rhombohedral CaAg2Au4Al in R-3m by r2SCAN → states at the Fermi level per eV per atom of its element (Ca 3d) 0.26, states at the Fermi level per eV per atom of its element (Ag 4d) 0.037, states at the Fermi level per eV per atom of its element (Au 5d) 0.050, states at the Fermi level per eV per atom of its element (Al 3p) 0.28
tetragonal Pd3Pt12Ga in P4/mmm by r2SCAN → states at the Fermi level per eV per atom of its element (Pd 4d) 1.40, states at the Fermi level per eV per atom of its element (Pt 5d) 1.33, states at the Fermi level per eV per atom of its element (Ga 4s) 0.080, states at the Fermi level per eV per atom of its element (Ga 4p) 0.12
monoclinic Sr2In2Ge3 in C2/m by r2SCAN → states at the Fermi level per eV per atom of its element (Sr 4d) 0.22, states at the Fermi level per eV per atom of its element (In 5s) 0.014, states at the Fermi level per eV per atom of its element (In 5p) 0.11, states at the Fermi level per eV per atom of its element (Ge 4s) 0.011, states at the Fermi level per eV per atom of its element (Ge 4p) 0.53
tetragonal LaPd7Bi2 in I4/mmm by r2SCAN → states at the Fermi level per eV per atom of its element (La 5d) 0.38, states at the Fermi level per eV per atom of its element (La 4f) 0.024, states at the Fermi level per eV per atom of its element (Pd 4d) 0.16, states at the Fermi level per eV per atom of its element (Bi 6s) 0.046, states at the Fermi level per eV per atom of its element (Bi 6p) 0.49
tetragonal La2Rh2AsPO2 in P4mm by r2SCAN → states at the Fermi level per eV per atom of its element (O 2p) 0.028
orthorhombic WMo2Ru5 in Fmm2 by r2SCAN → states at the Fermi level per eV per atom of its element (W 5d) 0.52, states at the Fermi level per eV per atom of its element (Mo 4d) 0.62, states at the Fermi level per eV per atom of its element (Ru 4d) 0.65
Ta5Ga2As in Fmmm by r2SCAN → states at the Fermi level per eV per atom of its element (Ta 5d) 0.77, states at the Fermi level per eV per atom of its element (Ga 4s) 0.013, states at the Fermi level per eV per atom of its element (Ga 4p) 0.14, states at the Fermi level per eV per atom of its element (As 4s) 0.023, states at the Fermi level per eV per atom of its element (As 4p) 0.078
MgAg2Ga8 in C2/m by r2SCAN → states at the Fermi level per eV per atom of its element (Ag 4d) 0.049, states at the Fermi level per eV per atom of its element (Ga 4s) 0.074, states at the Fermi level per eV per atom of its element (Ga 4p) 0.31